Relaxed structures from a DFT study of Sn on Ga's site near the interface of amorphous HfO2 on amorphous InGaZnO4

They can include metastable forms and reference structures, such as a clean host or a free molecule. Learned potentials proposed many of the starting structures, and made any amorphous part.

A periodic cell (Ga39Hf80In40O320SnZn40, charge +1), relaxed in HSE06:
520
Lattice="11 11 0 -11 11 0 0 0 26.3517" pbc="T T T"
O -4.945 8.42 0.117
O 6.041 8.436 0.098
O -3.118 12.056 0.053
O 7.874 12.063 0.052
In -9.28 9.331 0.235
In 1.702 9.341 0.251
O 4.364 5.741 0.427
O 4.37 16.733 0.43
O -5.822 11.093 0.473
O 5.165 11.115 0.476
Ga 0.878 4.351 0.718
O -7.57 8.289 0.662
O 3.419 8.303 0.659
Ga 0.877 15.344 0.725
In -1.48 2.174 0.87
O -0.604 5.628 0.886
In -1.47 13.16 0.881
O -0.601 16.622 0.873
Zn -5.789 13.026 0.976
Zn 5.21 13.048 1.004
O 0.176 7.994 1.128
O 0.19 18.993 1.121
O -3.326 9.792 1.518
O 7.659 9.798 1.512
Zn -4.034 7.493 1.598
Zn 6.957 7.499 1.559
O -3.814 5.43 1.68
O -3.821 16.436 1.656
In -6.166 9.571 1.81
In 4.826 9.588 1.806
O -10.251 10.315 1.845
In -1.294 20.584 1.835
In -1.3 9.532 1.88
O 0.728 10.316 1.871
In -9.115 12.057 1.903
In 1.872 12.057 1.921
O 0.802 2.878 2.006
O 1.842 5.399 1.976
Zn -3.743 11.601 2.046
Zn 7.258 11.612 2.048
O 0.774 13.869 2.011
O 1.842 16.391 1.983
Ga -1.998 5.523 2.216
In 3.616 6.635 2.174
O -7.349 13.168 2.203
O 3.636 13.168 2.216
Ga -2.003 16.523 2.186
In 3.63 17.614 2.187
O -2.233 7.453 2.336
O -4.394 13.442 2.318
O -2.238 18.452 2.279
O 6.603 13.441 2.364
Ga 0.635 6.783 2.466
Ga 0.648 17.789 2.46
O -1.759 3.683 2.618
O 9.244 11.914 2.649
O -1.768 14.698 2.618
O -1.778 11.943 2.689
O -5.661 7.756 2.782
O 5.339 7.765 2.757
O -7.792 10.462 2.814
O 3.195 10.462 2.828
Zn -4.876 15.223 2.793
Zn 2.932 3.796 2.893
Zn 2.929 14.793 2.918
Zn 6.17 15.235 2.89
O 1.967 7.849 3.113
O 1.982 18.847 3.114
O -5.139 10.86 3.39
O 5.847 10.863 3.386
O 4.492 4.926 3.455
O 4.49 15.907 3.476
O -0.544 5.937 3.638
Ga -9.358 9.638 3.559
Ga 1.634 9.634 3.585
O -0.549 16.963 3.627
Zn -6.76 11.946 3.7
Zn 4.229 11.948 3.713
In 0.096 3.863 3.788
Zn -2.871 13.463 3.786
Zn 8.145 13.472 3.813
In 0.075 14.873 3.796
O -0.731 9.313 3.944
O -0.73 20.32 3.899
O -9.786 11.611 4.09
O 1.206 11.623 4.113
In -1.919 18.629 4.438
In -1.912 7.604 4.529
O 1.986 4.031 4.589
O -3.366 5.987 4.555
In -0.822 11.393 4.607
In 10.187 11.389 4.58
O 1.961 15.036 4.6
O -3.344 16.987 4.561
In -5.234 7.16 4.742
In 5.771 7.175 4.708
Ga -4.168 10.365 4.842
Ga 6.834 10.38 4.83
O 3.67 6.872 4.953
O -3.752 8.63 4.99
O 7.253 8.642 4.957
O -4.265 14.179 5.012
O 6.795 14.255 5.049
O 3.663 17.839 4.962
O -0.79 2.651 5.191
O 8.177 11.65 5.238
O -0.829 13.699 5.22
O -2.825 11.626 5.268
O -8.936 9.45 5.42
O 2.073 9.449 5.441
O -7.275 12.695 5.395
O 3.736 12.724 5.407
In 3.606 4.87 5.541
In 3.595 15.846 5.571
Ga -3.832 15.734 5.809
Ga -3.759 4.804 5.905
Ga -8.019 8.027 6.13
In -8.986 11.628 6.081
In 2.006 11.654 6.098
Zn -5.59 13.101 6.094
Zn 5.445 13.148 6.056
Ga 3.018 8.046 6.156
O -5.396 5.579 6.326
O 5.609 5.607 6.276
O -5.041 11.055 6.329
O 5.968 11.079 6.314
O -1.148 18.631 6.422
O -1.089 7.509 6.466
O -0.026 10.768 6.512
O -0.036 21.768 6.497
O -6.28 8.457 6.748
O 4.782 8.447 6.773
Zn 0.379 8.807 6.759
Zn 0.4 19.848 6.757
Ga -0.372 3.063 6.938
Ga -0.435 14.119 6.971
Ga -3.278 11.937 7.097
Ga 7.745 11.966 7.08
O 0.061 4.775 7.435
O -2.68 4.893 7.404
O 1.824 7.454 7.399
O -2.844 15.762 7.374
O 1.754 18.457 7.358
Ga -6.14 10.126 7.483
Ga 4.876 10.144 7.465
O -0.157 15.873 7.529
O 0.996 1.938 7.598
O 3.298 4.553 7.571
Ga -1.256 6.1 7.589
O 0.962 12.999 7.592
O 3.175 15.564 7.584
Zn -5.465 6.949 7.734
Zn 5.659 6.931 7.711
O -7.875 10.721 7.706
O 3.136 10.717 7.695
O -4.552 13.189 7.737
O 6.472 13.221 7.711
Sn -1.659 17.313 7.741
O -1.81 2.172 7.763
O -1.833 13.156 7.786
Zn 1.732 5.63 8.073
O -2.548 10.582 8.104
O 8.47 10.583 8.065
Zn 1.612 16.651 8.094
In -0.616 11.4 8.441
In 10.395 11.415 8.434
O -3.468 18.221 8.478
O -3.832 7.276 8.697
O 0.57 9.536 8.839
In -3.214 3.46 8.932
O 0.578 20.566 8.882
O -5.266 10.391 9.048
O 5.776 10.38 9.021
In -3.22 14.374 8.983
Zn 2.032 2.291 9.148
Ga 2.35 10 9.236
Zn 2.004 13.288 9.152
Ga 4.209 4.554 9.255
O 4.647 6.458 9.261
O -0.768 6.676 9.333
In -3.458 9.181 9.279
In 7.574 9.186 9.251
Ga -8.629 10.02 9.261
Ga 4.133 15.555 9.257
O 4.488 17.436 9.273
Zn 5.504 12.397 9.428
Zn -5.519 12.367 9.457
O -7.066 13.703 9.547
O 3.917 13.698 9.522
O -0.731 17.757 9.469
O -7.39 8.908 10.015
O 3.605 8.898 9.985
O -4.884 15.456 10.037
O 6.095 15.481 9.999
O 2.46 5.424 10.09
Ga -0.119 8.333 10.074
O 2.364 16.413 10.127
Ga -0.096 19.457 10.204
O -8.866 11.49 10.283
O 2.125 11.475 10.25
O -3.846 12.92 10.343
O 7.17 12.959 10.293
O -0.916 11.926 10.405
O 10.081 11.914 10.4
O -1.992 3.961 10.607
In -4.685 6.583 10.553
Ga 3.155 7.154 10.556
O -1.741 9.025 10.617
O -1.965 14.98 10.594
Ga 3.146 18.139 10.562
O -1.776 20.073 10.64
In 6.311 6.522 10.652
Ga -1.386 5.688 10.783
O 1.347 2.79 10.92
O 6.431 8.656 10.947
Ga -1.353 16.693 10.876
O 1.357 13.753 10.952
O 1.378 7.894 11.071
O -4.535 8.764 11.091
Ga -6.099 9.831 11.111
Ga 4.912 9.808 11.059
O 1.4 18.917 11.125
O 5.005 11.636 11.231
O -6.005 11.662 11.295
In -2.658 11.637 11.395
In 8.323 11.675 11.38
In 3.376 12.834 11.543
Ga 1.703 4.431 11.622
O -2.834 6.431 11.613
Zn -10.365 11.62 11.554
Zn 0.646 11.613 11.557
In -7.644 12.851 11.565
O -2.826 17.45 11.629
Zn 6.782 14.366 11.694
Ga 1.717 15.395 11.653
Zn -4.277 14.297 11.756
O 0.007 5.228 11.89
O -6.465 6.73 11.881
O 4.507 6.716 11.88
O 0.016 16.187 11.95
O 3.506 14.907 12.133
O 3.467 3.916 12.163
In -1.127 3.243 12.465
In -1.151 14.221 12.477
O 0.221 20.911 12.521
In -2.425 8.435 12.554
O 0.286 9.95 12.561
In -2.385 19.472 12.6
O -6.765 9.414 12.796
O 4.282 9.426 12.769
Ga 4.421 5.224 12.921
O -3.063 13.157 12.91
O 7.954 13.174 12.891
Ga 4.464 16.215 12.893
Ga 1.043 8.321 12.957
O -2.933 10.49 13.035
O 7.927 10.49 12.979
Ga 1.056 19.318 13
O -4.841 15.543 13.147
O -0.201 1.565 13.175
O -0.214 12.564 13.195
O 6.183 15.521 13.152
O -8.376 12.016 13.314
O 2.649 12.016 13.301
O 2.008 6.696 13.446
O -0.618 7.487 13.36
O -0.612 18.465 13.359
Zn -5.477 8.257 13.502
O 2.008 17.686 13.475
O 1.153 3.92 13.586
Zn 5.553 8.321 13.554
O 1.203 14.908 13.61
Zn -3.249 5.786 13.716
Zn -3.244 16.79 13.743
O -3.777 7.622 13.839
O 7.235 7.631 13.829
O -1.605 4.608 13.98
Zn -0.696 10.719 13.97
Zn 10.369 10.74 13.98
O -1.606 15.599 13.99
Hf 0.221 5.731 14.128
Zn 3.277 10.323 14.13
Hf 0.245 16.699 14.148
Zn -7.714 10.334 14.155
Hf 1.444 2.14 14.47
Hf 1.45 13.109 14.471
Hf -3.565 11.958 14.649
Hf 7.417 11.961 14.612
O 4.251 5.52 14.74
O 1.857 8.862 14.726
O 4.261 16.514 14.719
O 1.844 19.862 14.734
O -5.337 13.261 15.09
O 5.657 13.252 15.076
Hf 2.983 7.151 15.271
O -6.288 8.212 15.334
O 4.718 8.216 15.346
O 8.987 10.892 15.328
Hf 2.993 18.134 15.278
O -2.015 10.888 15.394
Hf -5.337 15.236 15.422
Hf 5.668 15.229 15.407
O -10.324 11.315 15.504
O 0.678 11.314 15.513
O -3.653 5.181 15.663
O -4.906 10.83 15.733
O 6.103 10.823 15.727
O 8.436 13.35 15.714
O -2.55 13.353 15.729
O -3.652 16.18 15.663
O 1.639 5.679 15.817
O -8.113 13.629 15.847
O 2.89 13.613 15.848
O 1.656 16.655 15.844
O 0.103 2.781 15.935
O -0.805 6.007 15.91
O 0.115 13.793 15.935
O -0.792 17.003 15.915
O 3.353 10.74 16.041
O -7.654 10.745 16.057
Hf -1.819 4.266 16.193
Hf -1.812 15.265 16.206
Hf -6.47 12.259 16.537
Hf 4.528 12.257 16.529
Hf -1.004 1.157 16.562
Hf -0.98 12.161 16.582
Hf -9.688 9.735 16.725
Hf 1.319 9.735 16.718
Hf -5.155 9.031 16.788
Hf 5.852 9.04 16.802
O -3.482 8.039 16.941
O 7.52 8.033 16.943
O 2.404 7.863 17.133
O -0.191 8.258 17.129
O 2.401 18.864 17.135
O -0.192 19.254 17.135
O 5.393 15.285 17.341
Hf 0.591 6.406 17.44
O -5.604 15.291 17.352
Hf 1.765 3.348 17.488
Hf 1.768 14.352 17.479
Hf 0.597 17.405 17.453
O -0.118 4.333 17.649
O -0.119 15.334 17.66
O -0.507 10.602 17.814
O 10.485 10.603 17.794
O -5.904 7.408 17.919
O 5.101 7.413 17.929
O -2.69 4.617 17.959
O -5.145 12.471 18.047
O 5.852 12.47 18.042
O -2.691 15.622 17.964
Hf -1.953 8.751 18.139
Hf -1.953 19.747 18.144
Hf -4.249 6.106 18.169
Hf -4.25 17.111 18.181
O -1.659 1.969 18.293
O 2.267 10.267 18.347
O -1.661 12.971 18.305
O -7.524 13.279 18.259
O 3.475 13.284 18.259
O -8.744 10.263 18.355
O 2.1 5.147 18.546
O -5.898 9.924 18.518
O 5.103 9.927 18.525
O 7.96 10.394 18.544
O -3.038 10.395 18.556
O 2.1 16.148 18.557
O 1.04 1.982 18.668
O 1.038 12.979 18.651
Hf -7.453 8.501 19.02
Hf 3.545 8.504 19.022
O -2.87 7.185 19.209
Hf -5.781 14.21 19.163
Hf 5.217 14.211 19.155
O -2.869 18.189 19.219
Hf -1.171 3.762 19.301
O -0.411 6.136 19.318
Hf -1.17 14.761 19.311
O -0.412 17.138 19.326
Hf -1.321 11.399 19.647
Hf 9.684 11.399 19.639
O -5.156 5.286 19.708
O 1.67 7.773 19.688
Hf -4.684 11.249 19.748
Hf 6.315 11.257 19.747
Hf -8.437 11.841 19.687
Hf 2.56 11.844 19.681
O -5.157 16.289 19.718
O 1.669 18.771 19.689
O -1.012 8.986 19.965
O -1.007 20.002 19.961
O -4.161 13.504 20.177
O 6.837 13.5 20.172
Hf 1.377 5.769 20.368
O -6.441 12.274 20.371
O 4.557 12.274 20.369
Hf 1.377 16.768 20.376
O -2.36 4.762 20.539
O -2.361 15.762 20.544
O -8 9.921 20.613
O 2.997 9.924 20.613
O -10.465 11.175 20.612
O 0.532 11.172 20.613
O -1.288 2.183 20.749
O 0.42 4.034 20.718
O -6.738 7.594 20.662
O 4.261 7.598 20.665
O 0.417 15.034 20.726
O -1.286 13.182 20.756
O -6.828 14.829 20.796
O 4.173 14.829 20.794
Hf -1.742 6.67 20.917
O -2.892 11.164 20.917
O 8.112 11.163 20.907
Hf -1.741 17.666 20.926
Hf 0.802 9.126 21.035
Hf 0.805 20.127 21.036
O -5.01 9.919 21.44
O 5.991 9.927 21.444
O -8.723 13.001 21.383
O 2.274 13.003 21.379
Hf 4.667 5.722 21.598
Hf 4.667 16.718 21.597
Hf -3.486 3.554 21.739
O 0.162 7.029 21.741
Hf -3.487 14.556 21.745
O 0.162 18.033 21.746
Hf 0.387 2.235 21.865
O -3.079 7.825 21.865
Hf 0.387 13.231 21.873
O -3.076 18.827 21.866
O 2.542 5.929 21.979
O 2.543 16.93 21.985
O -4.492 5.217 22.288
Hf -6.811 9.222 22.251
Hf 4.187 9.23 22.251
Hf -6.877 13.332 22.322
Hf 4.121 13.332 22.321
O -4.492 16.22 22.293
Hf -3.097 9.775 22.387
Hf 7.905 9.779 22.384
O 2.08 8.688 22.599
O -0.927 9.559 22.572
O 2.083 19.688 22.6
O -0.925 20.564 22.57
O -6.964 11.223 22.84
O 4.033 11.23 22.842
O -2.048 5.639 22.858
O -4.845 13.427 22.885
O 6.152 13.428 22.882
O -2.049 16.639 22.864
O -5.911 7.388 23.09
O 5.09 7.397 23.092
O 4.146 4.289 23.21
O -2.3 13.906 23.248
O 4.145 15.287 23.212
O -2.308 2.91 23.252
Hf 1.534 6.964 23.44
Hf 1.536 17.966 23.446
O 0.607 0.823 23.452
O 0.388 3.391 23.521
O 0.605 11.82 23.458
O 0.393 14.39 23.527
Hf -3.752 6.73 23.559
Hf -3.752 17.736 23.561
O -2.494 11.118 24.008
O 8.505 11.123 24.007
O -3.754 8.767 24.109
O 7.26 8.771 24.109
Hf -1.311 4.423 24.339
O -7.748 13.113 24.293
O 3.25 13.115 24.298
Hf -1.304 15.418 24.34
Hf -0.606 10.42 24.37
Hf 10.395 10.428 24.366
O -7.034 9.268 24.5
O 3.961 9.275 24.496
O 0.096 6.027 24.586
O -4.885 11.315 24.58
O 6.111 11.317 24.579
Hf -3.688 12.989 24.57
Hf 7.301 12.998 24.572
O 0.094 17.031 24.585
O 2.956 6.348 24.689
O 2.958 17.348 24.696
O -5.105 5.854 24.891
O 0.618 8.64 24.896
Hf -6.882 11.239 24.863
Hf 4.114 11.244 24.87
O -5.112 16.861 24.887
O 0.617 19.642 24.89
Hf 1.197 2.073 24.998
Hf 1.196 13.067 25.006
Hf 3.993 4.372 25.171
Hf 3.991 15.367 25.174
O -2.501 6.349 25.252
Hf -6.417 7.43 25.315
Hf 4.573 7.437 25.307
O -2.506 17.358 25.258
O -2.757 3.598 25.609
O -2.755 14.597 25.6
O -5.444 14.093 25.73
O 5.556 14.091 25.739
Hf -0.841 7.282 25.849
Hf -3.719 10.024 25.78
Hf 7.278 10.034 25.776
O -0.216 0.824 25.915
O -0.257 3.356 25.938
O -1.701 9.245 25.875
O -0.217 11.814 25.921
O -0.259 14.346 25.941
Hf -0.841 18.285 25.853
O -1.694 20.261 25.886
O 2.256 3.701 26
O 2.254 14.697 26.007
O -8.627 11.386 26.114
O 2.366 11.388 26.124
Zn -4.15 4.817 26.233
Zn -4.143 15.818 26.208
